First-principles data

Al1 In1 S2 [C2/c] / HSE06 / lowest optical-branch frequency at the BZ center (negative for an imaginary mode): 36.66 cm-1
SrZrF6 [Fm-3m] / SG4 / lowest optical-branch frequency at the BZ center (negative for an imaginary mode): 33.28 cm-1
Fe1 Ga1 In1 Mn1 [Pmmm], under biaxial strain of -2% in the (010) plane / PBEsol / lowest optical-branch frequency at the BZ center (negative for an imaginary mode): 110.3 cm-1
F1 Ga1 S1 [R3m], P = 6 GPa / rVV10 / lowest optical-branch frequency at the BZ center (negative for an imaginary mode): 120.8 cm-1